Computed values

Mg2YSi2 (P4/mmm) by DFT (r2SCAN) → a-axis lattice constant 4.172 Å, c lattice constant 5.785 Å, ρ 3.193 g/cm^3, mean nearest-neighbour (NN) spacing 2.635 Å, minimum distance from Y to its nearest neighbors 3.163 Å, longest Y–X distance (X = first-shell neighbor) 3.163 Å